Computed values

1. V_O defect in amorphous In-La oxide, In/La = 5/1: HSE06 (relaxed in HSE06) (remark: a learned potential made the glass; not checked against measurements; the RPA puts such levels lower in energy; some of its traps are shallow in r2SCAN, and may ionise in a larger cell; at some sites another trap is over 1 eV lower) standard deviation of the (+2/0) charge transition level over sites, after any downhill hop in each charge state 0.47 eV, site-to-site standard deviation of the ε(+2/0) charge-transition level, both charge states at the same site 0.49 eV